Computed values

formula  symmetry  system  method  density of states within about 0.4 eV of the Fermi level [states/eV per atom]
cubic ZrN  -  oxygen-for-nitrogen substitution (ON), 1 in 16  DFT-PBE  0.315
orthorhombic ordered W₀.₈Mo₀.₂N  Amm2, no. 38  zirconium-for-tungsten substitution (ZrW) (site 3 of 4), 12.5% Zr  r2SCAN+SOC  0.472